Relaxed structures from a DFT study of Mn on Zr's site at the coherent twin boundary through the cations on (111) in ZrN (Fm-3m)

They can include metastable forms and reference structures, such as a clean host or a free molecule. Learned potentials proposed many of the starting structures, and made any amorphous part.

A guest at one site (MnN126Zr125, net moment 4.7 μB), relaxed in r2SCAN:
252
Lattice="9.7285 0 0 -4.8643 8.4252 0 0 0 37.2119" pbc="T T T"
Zr 1.625 0.937 1.281
Zr 4.86 0.937 1.281
Zr 8.107 0.933 1.278
Zr -0.005 3.746 1.275
Zr 3.243 3.738 1.281
Zr 6.491 3.746 1.275
Zr -1.621 6.545 1.275
Zr 1.623 6.552 1.278
Zr 4.863 6.552 1.278
N 0.009 1.874 2.599
N 3.243 1.871 2.598
N 6.477 1.874 2.599
N -1.621 4.679 2.599
N 1.623 4.67 2.599
N 4.863 4.67 2.599
N -3.236 7.494 2.598
N -0.007 7.494 2.598
N 3.243 7.488 2.559
Zr 3.243 0.015 3.929
Zr 1.635 2.799 3.929
Zr 4.85 2.799 3.929
Zr 8.107 2.805 3.91
Zr 0.002 5.616 3.91
Zr 3.243 5.648 3.886
Zr 6.484 5.616 3.91
Zr 1.65 8.407 3.886
Zr 4.836 8.407 3.886
N 1.6 0.923 5.232
N 4.885 0.923 5.232
N 3.243 3.767 5.232
N 8.107 0.941 5.261
N 0.002 3.742 5.261
N 6.484 3.742 5.261
N 1.616 6.548 5.261
N 4.869 6.548 5.261
N -1.621 6.553 5.261
Zr 0.03 1.873 6.574
Mn 3.243 1.871 6.608
Zr 6.455 1.873 6.574
Zr -1.621 4.679 6.581
Zr 1.635 4.652 6.574
Zr 4.851 4.652 6.574
Zr -3.226 7.513 6.574
Zr -0.017 7.513 6.574
Zr 3.243 7.488 6.556
N 0.002 0 7.842
N 6.483 0 7.842
N 1.615 2.811 7.842
N 4.87 2.811 7.842
N 8.107 2.8 7.838
N 0.006 5.619 7.838
N 3.243 5.613 7.842
N 6.48 5.619 7.838
N -1.621 8.416 7.842
Zr 1.632 0.941 9.23
Zr 4.854 0.941 9.23
Zr 8.107 0.931 9.239
Zr 3.243 3.731 9.23
Zr 1.624 6.553 9.239
Zr 4.861 6.553 9.239
Zr -0.01 3.749 9.255
Zr 6.496 3.749 9.255
Zr -1.621 6.54 9.255
N 0.002 0 10.647
N 6.484 0 10.647
N 1.618 2.809 10.642
N 4.867 2.809 10.642
N 8.107 2.805 10.646
N 0.001 5.616 10.646
N 3.243 5.613 10.647
N 6.484 5.616 10.646
N -1.621 8.42 10.642
Zr 0 1.87 11.915
Zr 3.243 1.871 11.917
Zr 6.485 1.87 11.915
Zr -1.621 4.679 11.936
Zr 1.622 4.68 11.915
Zr 4.863 4.68 11.915
Zr -3.244 7.488 11.915
Zr 0.001 7.488 11.915
Zr 3.243 7.488 11.926
N 1.621 0.934 13.229
N 4.865 0.934 13.229
N 8.107 0.936 13.23
N 0.003 3.742 13.23
N 3.243 3.744 13.229
N 6.483 3.742 13.23
N -1.621 6.555 13.23
N 1.621 6.551 13.23
N 4.865 6.551 13.23
Zr 0.001 -0.001 14.585
Zr 6.485 -0.001 14.585
Zr 1.619 2.808 14.583
Zr 4.866 2.808 14.583
Zr 8.107 2.804 14.586
Zr 0.002 5.617 14.586
Zr 3.243 5.614 14.585
Zr 6.483 5.617 14.586
Zr -1.621 8.421 14.583
N 0.001 1.871 15.904
N 3.243 1.871 15.9
N 6.485 1.871 15.904
N -1.621 4.679 15.902
N 1.622 4.679 15.904
N 4.864 4.679 15.904
N -3.243 7.488 15.904
N 0 7.488 15.904
N 3.243 7.488 15.902
Zr 1.622 0.935 17.216
Zr 4.864 0.935 17.216
Zr 8.107 0.936 17.216
Zr 0 3.743 17.217
Zr 3.243 3.743 17.216
Zr 6.485 3.743 17.217
Zr -1.621 6.552 17.217
Zr 1.621 6.551 17.216
Zr 4.865 6.551 17.216
N -1.621 2.807 18.546
N 1.622 2.807 18.546
N 4.864 2.807 18.546
N -3.243 5.615 18.546
N 0 5.615 18.546
N 3.243 5.616 18.546
N -1.621 8.424 18.546
N 1.622 8.423 18.546
N 4.864 8.423 18.546
Zr 0 1.871 19.876
Zr 3.243 1.871 19.874
Zr 6.486 1.871 19.876
Zr -1.621 4.679 19.875
Zr 1.621 4.679 19.876
Zr 4.864 4.679 19.876
Zr -3.243 7.488 19.876
Zr 0 7.488 19.876
Zr 3.243 7.488 19.876
N 1.622 0.935 21.188
N 4.864 0.935 21.188
N 8.107 0.935 21.188
N 0 3.743 21.188
N 3.243 3.743 21.188
N 6.486 3.743 21.188
N -1.621 6.551 21.188
N 1.621 6.552 21.188
N 4.864 6.552 21.188
Zr -1.621 2.808 22.509
Zr 1.622 2.807 22.509
Zr 4.864 2.807 22.509
Zr -3.242 5.615 22.509
Zr -0.001 5.615 22.509
Zr 3.243 5.616 22.509
Zr -1.621 8.424 22.509
Zr 1.622 8.423 22.509
Zr 4.864 8.423 22.509
N 0 1.871 23.861
N 3.243 1.871 23.862
N 6.485 1.871 23.861
N -1.621 4.679 23.861
N 1.622 4.679 23.861
N 4.864 4.679 23.861
N -3.243 7.488 23.861
N 0 7.488 23.861
N 3.243 7.488 23.862
Zr 1.621 0.935 25.17
Zr 4.864 0.935 25.17
Zr 8.107 0.935 25.17
Zr -0.001 3.743 25.169
Zr 3.243 3.743 25.17
Zr 6.486 3.743 25.169
Zr -1.621 6.551 25.169
Zr 1.621 6.552 25.17
Zr 4.864 6.552 25.17
N -1.621 2.807 26.451
N 1.621 2.807 26.451
N 4.864 2.807 26.451
N -3.243 5.615 26.451
N 0 5.615 26.451
N 3.243 5.616 26.451
N -1.621 8.424 26.451
N 1.622 8.424 26.451
N 4.864 8.424 26.451
Zr 0 1.871 27.853
Zr 3.243 1.871 27.854
Zr 6.486 1.871 27.853
Zr -1.621 4.679 27.854
Zr 1.622 4.679 27.853
Zr 4.864 4.679 27.853
Zr -3.243 7.488 27.853
Zr 0 7.488 27.853
Zr 3.243 7.488 27.854
N 1.622 2.807 29.257
N 4.864 2.807 29.257
N 8.107 2.806 29.256
N 0 5.616 29.256
N 3.243 5.616 29.255
N 6.485 5.616 29.256
N -1.621 8.424 29.257
N 1.622 8.423 29.255
N 4.864 8.423 29.255
Zr 1.619 0.933 30.534
Zr 4.867 0.933 30.534
Zr 8.107 0.935 30.536
Zr 0.001 3.743 30.532
Zr 3.243 3.746 30.534
Zr 6.485 3.743 30.532
Zr -1.621 6.552 30.532
Zr 1.621 6.551 30.536
Zr 4.864 6.551 30.536
N 0.002 1.873 31.844
N 3.243 1.871 31.843
N 6.484 1.873 31.844
N -1.621 4.679 31.847
N 1.621 4.676 31.844
N 4.865 4.676 31.844
N -3.24 7.488 31.844
N -0.003 7.488 31.844
N 3.243 7.488 31.845
Zr 1.62 2.807 33.199
Zr 4.865 2.807 33.199
Zr 8.107 2.801 33.199
Zr 0.005 5.619 33.199
Zr 3.243 5.615 33.196
Zr 6.48 5.619 33.199
Zr -4.864 8.424 33.196
Zr -1.621 8.423 33.199
Zr 1.621 8.424 33.196
N 1.62 0.934 34.517
N 4.866 0.934 34.517
N 8.107 0.938 34.52
N -0.002 3.744 34.516
N 3.243 3.745 34.517
N 6.487 3.744 34.516
N -1.621 6.549 34.516
N 1.619 6.55 34.52
N 4.867 6.55 34.52
Zr 0.002 1.874 35.832
Zr 3.243 1.871 35.833
Zr 6.483 1.874 35.832
Zr -1.621 4.679 35.83
Zr 1.62 4.676 35.832
Zr 4.866 4.676 35.832
Zr -3.239 7.488 35.832
Zr -0.004 7.488 35.832
Zr 3.243 7.488 35.815
N 1.621 2.807 37.163
N 4.864 2.807 37.163
N 8.107 2.803 37.157
N 0.003 5.617 37.157
N 3.243 5.615 37.156
N 6.482 5.617 37.157
N -1.621 8.423 37.163
N 1.621 8.424 37.156
N 4.864 8.424 37.156

A guest at one site (MnN126Zr125, net moment 4.5 μB), relaxed in r2SCAN:
252
Lattice="9.7285 0 0 -4.8643 8.4252 0 0 0 37.2119" pbc="T T T"
Zr 1.608 0.929 1.296
Zr 4.862 0.937 1.282
Zr 8.115 0.929 1.297
Zr 3.242 3.742 1.282
Zr 6.481 3.742 1.282
Zr -0.003 3.77 1.258
Zr -1.601 6.538 1.258
Zr 1.595 6.538 1.257
Zr 4.862 6.564 1.297
N -0.002 1.872 2.588
N 3.239 1.87 2.591
N 6.484 1.87 2.592
N -1.626 4.678 2.592
N 1.621 4.678 2.591
N 4.862 4.681 2.592
N -3.244 7.488 2.588
N -0.003 7.491 2.591
N 3.239 7.487 2.588
Zr -1.613 2.793 3.899
Zr 1.608 2.793 3.899
Zr 4.862 2.807 3.913
Zr -3.252 5.633 3.899
Zr -0.002 5.616 3.901
Zr 3.247 5.633 3.9
Zr -1.642 8.422 3.899
Zr 1.637 8.421 3.9
Mn 4.862 8.424 3.914
N 1.631 0.942 5.259
N 4.862 0.938 5.255
N 8.092 0.943 5.259
N -0.003 3.741 5.251
N 3.243 3.742 5.255
N 6.481 3.742 5.256
N 4.862 6.537 5.259
N -1.626 6.553 5.251
N 1.621 6.553 5.251
Zr -0.003 1.86 6.546
Zr -3.255 7.493 6.546
Zr 3.249 7.493 6.546
Zr 3.253 1.879 6.588
Zr 6.47 1.878 6.588
Zr -1.624 4.679 6.558
Zr 1.619 4.68 6.557
Zr 4.861 4.665 6.588
Zr -0.002 7.488 6.557
N -1.62 2.804 7.832
N 1.615 2.804 7.832
N -3.246 5.621 7.832
N -0.003 5.616 7.836
N 3.241 5.621 7.832
N -1.629 8.422 7.832
N 1.624 8.422 7.832
N 4.862 8.424 7.835
N 4.862 2.807 7.859
Zr 1.617 0.934 9.237
Zr 4.862 0.933 9.242
Zr 8.107 0.934 9.237
Zr -0.002 3.743 9.237
Zr 3.238 3.745 9.242
Zr 6.485 3.745 9.242
Zr -1.624 6.552 9.237
Zr 1.619 6.552 9.237
Zr 4.862 6.554 9.237
N 3.239 0 10.64
N 6.484 0 10.64
N 1.619 2.806 10.64
N 4.862 2.807 10.648
N 8.104 2.806 10.64
N -0.003 5.616 10.64
N 3.242 5.616 10.64
N 6.482 5.616 10.64
N 4.862 8.424 10.641
Zr -0.002 1.872 11.924
Zr 3.24 1.871 11.929
Zr 6.483 1.871 11.929
Zr -1.623 4.68 11.926
Zr 1.618 4.68 11.926
Zr 4.862 4.68 11.929
Zr -3.245 7.488 11.924
Zr -0.002 7.487 11.926
Zr 3.24 7.488 11.924
N 1.618 0.935 13.232
N 4.862 0.935 13.232
N 8.105 0.935 13.232
N -0.002 3.743 13.231
N 3.24 3.744 13.232
N 6.484 3.744 13.232
N -1.624 6.552 13.231
N 1.62 6.552 13.231
N 4.862 6.553 13.232
Zr 1.619 2.808 14.584
Zr 4.862 2.807 14.584
Zr 8.104 2.808 14.584
Zr -0.002 5.616 14.583
Zr 3.24 5.615 14.584
Zr 6.484 5.615 14.584
Zr -1.623 8.424 14.584
Zr 1.618 8.424 14.584
Zr 4.862 8.424 14.584
N -0.002 1.872 15.906
N 3.24 1.871 15.907
N 6.484 1.871 15.906
N -1.624 4.68 15.907
N 1.619 4.68 15.907
N 4.862 4.68 15.906
N -3.245 7.488 15.906
N -0.002 7.488 15.907
N 3.24 7.488 15.906
Zr 1.619 0.935 17.219
Zr 4.862 0.935 17.219
Zr 8.105 0.935 17.219
Zr -0.002 3.743 17.219
Zr 3.241 3.743 17.219
Zr 6.483 3.743 17.219
Zr -1.624 6.552 17.219
Zr 1.62 6.552 17.219
Zr 4.862 6.552 17.219
N 3.241 -0.001 18.548
N 6.483 -0.001 18.548
N 1.619 2.808 18.548
N 4.862 2.807 18.549
N 8.104 2.808 18.548
N -0.002 5.616 18.547
N 3.241 5.615 18.548
N 6.483 5.615 18.548
N 4.862 8.424 18.548
Zr -0.002 1.871 19.877
Zr 3.24 1.871 19.877
Zr 6.484 1.871 19.877
Zr -1.623 4.68 19.877
Zr 1.619 4.68 19.877
Zr 4.862 4.68 19.877
Zr -3.245 7.488 19.877
Zr -0.002 7.487 19.877
Zr 3.24 7.488 19.877
N 1.619 0.935 21.19
N 4.862 0.935 21.189
N 8.105 0.935 21.19
N -0.002 3.743 21.19
N 3.241 3.744 21.189
N 6.483 3.744 21.189
N -1.624 6.552 21.19
N 1.619 6.552 21.19
N 4.862 6.552 21.19
Zr 3.241 0 22.512
Zr 6.483 0 22.512
Zr 1.62 2.807 22.512
Zr 4.862 2.807 22.513
Zr 8.104 2.807 22.512
Zr -0.002 5.616 22.512
Zr 3.241 5.615 22.512
Zr 6.483 5.615 22.512
Zr 4.862 8.424 22.512
N -0.002 1.871 23.864
N 3.24 1.871 23.865
N 6.484 1.871 23.864
N -1.623 4.68 23.864
N 1.619 4.68 23.864
N 4.862 4.68 23.864
N -3.245 7.488 23.864
N -0.002 7.488 23.864
N 3.24 7.488 23.864
Zr 1.619 0.935 25.172
Zr 4.862 0.936 25.171
Zr 8.105 0.935 25.172
Zr -0.002 3.744 25.172
Zr 3.241 3.743 25.171
Zr 6.483 3.743 25.171
Zr -1.624 6.552 25.172
Zr 1.619 6.552 25.172
Zr 4.862 6.552 25.172
N 1.619 2.808 26.454
N 4.862 2.807 26.455
N 8.105 2.808 26.454
N -0.002 5.616 26.455
N 3.24 5.616 26.454
N 6.484 5.616 26.454
N -1.624 8.424 26.454
N 1.619 8.424 26.454
N 4.862 8.424 26.453
Zr -0.002 1.871 27.856
Zr 3.24 1.871 27.856
Zr 6.484 1.871 27.856
Zr -1.624 4.68 27.857
Zr 1.619 4.68 27.857
Zr 4.862 4.68 27.856
Zr -3.245 7.488 27.856
Zr -0.002 7.488 27.857
Zr 3.241 7.488 27.856
N 3.24 -0.001 29.258
N 6.484 -0.001 29.258
N 1.619 2.807 29.258
N 4.862 2.807 29.261
N 8.105 2.807 29.258
N -0.002 5.616 29.26
N 3.241 5.616 29.258
N 6.483 5.616 29.258
N 4.862 8.424 29.259
Zr 1.619 0.935 30.536
Zr 4.862 0.933 30.536
Zr 8.104 0.935 30.537
Zr -0.002 3.744 30.535
Zr 3.239 3.745 30.536
Zr 6.485 3.745 30.536
Zr -1.623 6.552 30.535
Zr 1.619 6.552 30.535
Zr 4.862 6.551 30.537
N -0.002 1.873 31.847
N 3.241 1.872 31.846
N 6.482 1.872 31.846
N -1.627 4.678 31.847
N 1.623 4.677 31.847
N 4.862 4.679 31.846
N -3.244 7.487 31.847
N -0.003 7.492 31.847
N 3.239 7.487 31.847
Zr 1.618 2.806 33.201
Zr 4.862 2.807 33.201
Zr 8.105 2.806 33.201
Zr -0.002 5.616 33.193
Zr 3.241 5.617 33.201
Zr 6.483 5.617 33.201
Zr -1.625 8.424 33.201
Zr 1.62 8.424 33.201
Zr 4.862 8.424 33.203
N 1.62 0.936 34.521
N 4.862 0.935 34.518
N 8.103 0.936 34.521
N -0.003 3.741 34.519
N 3.24 3.744 34.518
N 6.483 3.744 34.518
N -1.626 6.553 34.519
N 1.621 6.553 34.52
N 4.862 6.55 34.521
Zr -0.002 1.869 35.833
Zr 3.24 1.871 35.835
Zr 6.484 1.871 35.835
Zr -1.624 4.68 35.83
Zr 1.619 4.68 35.83
Zr 4.862 4.68 35.835
Zr -3.247 7.489 35.833
Zr -0.003 7.488 35.83
Zr 3.242 7.489 35.833
N -0.002 5.616 37.131
N 3.235 -0.001 37.167
N 6.489 -0.001 37.167
N 1.616 2.802 37.167
N 4.862 2.807 37.16
N 8.107 2.802 37.167
N 3.243 5.62 37.167
N 6.48 5.62 37.167
N 4.862 8.424 37.166

A guest at one site (MnN126Zr125, net moment 4 μB), relaxed in r2SCAN:
252
Lattice="9.7285 0 0 -4.8643 8.4252 0 0 0 37.2119" pbc="T T T"
Zr 1.621 0.936 1.276
Zr 4.864 0.938 1.278
Zr 8.108 0.938 1.278
Zr -0.001 3.743 1.278
Zr 3.244 3.743 1.278
Zr 6.486 3.745 1.276
Zr -1.623 6.553 1.278
Zr 1.621 6.553 1.269
Zr 4.866 6.553 1.278
N 0.001 1.871 2.595
N 3.242 1.871 2.595
N 6.486 1.872 2.59
N -1.621 4.681 2.59
N 1.621 4.678 2.588
N 4.864 4.681 2.59
N -3.243 7.491 2.595
N -0.002 7.49 2.588
N 3.245 7.49 2.588
Zr 0.002 0.001 3.918
Zr 3.241 0.001 3.918
Zr 1.621 2.806 3.918
Zr 4.868 2.81 3.914
Zr 8.104 2.81 3.914
Zr 0.002 5.618 3.909
Zr 3.241 5.618 3.909
Zr 6.486 5.613 3.914
Zr 1.621 8.423 3.909
N 1.621 6.553 5.235
N 1.621 0.936 5.267
N 4.858 0.941 5.264
N 8.114 0.941 5.264
N -0.001 3.737 5.264
N 3.243 3.737 5.264
N 6.486 3.745 5.264
N -1.629 6.556 5.264
N 4.871 6.556 5.264
Zr 0.016 1.863 6.599
Zr 3.227 1.863 6.599
Zr 6.486 1.873 6.568
Zr -1.622 4.68 6.568
Zr 1.621 4.7 6.553
Zr 4.865 4.68 6.568
Zr -3.243 7.507 6.599
Zr 0.016 7.48 6.553
Zr 3.226 7.48 6.553
N 1.621 2.842 7.834
N -1.592 8.408 7.834
N 4.835 8.408 7.834
N 6.486 0.001 7.851
N -1.613 2.804 7.855
N 4.856 2.804 7.855
N -3.243 5.626 7.855
N -0.001 5.616 7.851
N 3.244 5.616 7.851
Mn 1.621 0.936 9.248
Zr 4.856 0.919 9.248
Zr 8.115 0.919 9.248
Zr 0.019 3.746 9.248
Zr 3.224 3.746 9.248
Zr 6.486 3.745 9.248
Zr -1.611 6.568 9.248
Zr 1.621 6.553 9.248
Zr 4.854 6.568 9.248
N 6.486 0.001 10.646
N -1.613 2.804 10.642
N 4.856 2.804 10.642
N -3.243 5.626 10.642
N -0.001 5.616 10.646
N 3.244 5.616 10.646
N 1.621 2.843 10.663
N -1.592 8.408 10.663
N 4.835 8.408 10.663
Zr 0.016 1.863 11.898
Zr 3.227 1.863 11.898
Zr 6.486 1.872 11.928
Zr -1.622 4.681 11.928
Zr 1.621 4.699 11.943
Zr 4.864 4.681 11.928
Zr -3.243 7.507 11.898
Zr 0.016 7.48 11.943
Zr 3.227 7.48 11.943
N 1.621 0.936 13.229
N 4.858 0.94 13.232
N 8.114 0.94 13.232
N -0.001 3.737 13.232
N 3.243 3.737 13.232
N 6.486 3.745 13.232
N -1.628 6.556 13.232
N 4.871 6.556 13.232
N 1.621 6.553 13.261
Zr 0.002 0.001 14.578
Zr 3.24 0.001 14.578
Zr 1.621 2.806 14.578
Zr 4.867 2.81 14.583
Zr 8.104 2.81 14.583
Zr 0.002 5.618 14.588
Zr 3.241 5.618 14.588
Zr 6.486 5.613 14.583
Zr 1.621 8.423 14.588
N 0.001 1.872 15.902
N 3.242 1.872 15.902
N 6.486 1.872 15.907
N -1.621 4.681 15.907
N 1.621 4.678 15.908
N 4.864 4.681 15.907
N -3.243 7.49 15.902
N -0.002 7.49 15.908
N 3.245 7.49 15.908
Zr 1.621 0.936 17.22
Zr 4.864 0.938 17.219
Zr 8.108 0.938 17.219
Zr -0.001 3.743 17.219
Zr 3.244 3.743 17.219
Zr 6.486 3.745 17.22
Zr -1.623 6.552 17.219
Zr 1.621 6.553 17.227
Zr 4.866 6.552 17.219
N -0.001 0 18.547
N 3.244 0 18.547
N 6.486 0.001 18.548
N -1.621 2.808 18.549
N 1.621 2.809 18.547
N 4.864 2.808 18.549
N -3.243 5.617 18.549
N -0.001 5.616 18.548
N 3.244 5.616 18.548
Zr 0 1.872 19.876
Zr 3.243 1.872 19.876
Zr 6.486 1.871 19.876
Zr -1.62 4.681 19.876
Zr 1.621 4.681 19.878
Zr 4.863 4.681 19.876
Zr -3.243 7.489 19.876
Zr 0 7.489 19.878
Zr 3.243 7.489 19.878
N 1.621 0.936 21.19
N 4.863 0.937 21.19
N 8.108 0.937 21.19
N 0 3.744 21.19
N 3.243 3.744 21.19
N 6.486 3.745 21.188
N -1.622 6.553 21.19
N 1.621 6.553 21.189
N 4.865 6.553 21.19
Zr 0 0 22.511
Zr 3.243 0 22.511
Zr 6.486 0 22.511
Zr -1.622 2.809 22.511
Zr 1.621 2.809 22.511
Zr 4.865 2.809 22.511
Zr -3.243 5.616 22.511
Zr 0 5.617 22.511
Zr 3.243 5.617 22.511
N 0.001 1.872 23.863
N 3.242 1.872 23.863
N 6.486 1.872 23.863
N -1.621 4.681 23.863
N 1.621 4.681 23.864
N 4.864 4.681 23.863
N -3.243 7.49 23.863
N 0 7.489 23.864
N 3.243 7.489 23.864
Zr 1.621 0.936 25.173
Zr 4.865 0.936 25.172
Zr 8.107 0.936 25.172
Zr 0 3.745 25.172
Zr 3.243 3.745 25.172
Zr 6.486 3.745 25.171
Zr -1.622 6.552 25.172
Zr 1.621 6.553 25.172
Zr 4.864 6.552 25.172
N 0 0 26.452
N 3.243 0 26.452
N 6.486 0 26.452
N -1.622 2.809 26.452
N 1.621 2.809 26.452
N 4.865 2.809 26.452
N -3.243 5.616 26.452
N 0 5.617 26.452
N 3.243 5.617 26.452
Zr 0 1.872 27.854
Zr 3.243 1.872 27.854
Zr 6.486 1.872 27.854
Zr -1.621 4.681 27.854
Zr 1.621 4.681 27.854
Zr 4.864 4.681 27.854
Zr -3.243 7.489 27.854
Zr 0 7.489 27.854
Zr 3.243 7.489 27.854
N 0 0 29.257
N 3.243 0 29.257
N 6.486 0 29.257
N -1.622 2.809 29.256
N 1.621 2.809 29.257
N 4.865 2.809 29.256
N -3.243 5.616 29.256
N 0 5.617 29.257
N 3.243 5.617 29.257
Zr 1.621 0.936 30.535
Zr 4.865 0.937 30.536
Zr 8.107 0.937 30.536
Zr -0.001 3.745 30.536
Zr 3.243 3.745 30.536
Zr 6.486 3.745 30.538
Zr -1.622 6.552 30.536
Zr 1.621 6.553 30.536
Zr 4.864 6.552 30.536
N 0.001 1.872 31.845
N 3.242 1.872 31.845
N 6.486 1.872 31.845
N -1.621 4.681 31.845
N 1.621 4.681 31.844
N 4.864 4.681 31.845
N -3.243 7.49 31.845
N 0 7.489 31.844
N 3.243 7.489 31.844
Zr 0 0 33.198
Zr 3.243 0 33.198
Zr 6.486 0 33.198
Zr -1.622 2.809 33.197
Zr 1.621 2.809 33.198
Zr 4.865 2.809 33.197
Zr -3.243 5.616 33.197
Zr 0 5.617 33.198
Zr 3.243 5.617 33.198
N 1.621 0.936 34.518
N 4.863 0.937 34.518
N 8.108 0.937 34.518
N 0 3.744 34.518
N 3.243 3.744 34.518
N 6.486 3.745 34.52
N -1.622 6.553 34.518
N 1.621 6.553 34.519
N 4.865 6.553 34.518
Zr 0 1.872 35.832
Zr 3.243 1.872 35.832
Zr 6.486 1.871 35.832
Zr -1.62 4.681 35.832
Zr 1.621 4.681 35.83
Zr 4.863 4.681 35.832
Zr -3.243 7.489 35.832
Zr 0 7.489 35.83
Zr 3.243 7.489 35.83
N 3.244 0 37.161
N 6.486 0.001 37.161
N 9.728 0 37.161
N -1.621 2.808 37.159
N 1.621 2.809 37.161
N 4.864 2.808 37.159
N -3.243 5.617 37.159
N -0.001 5.616 37.161
N 3.244 5.616 37.161
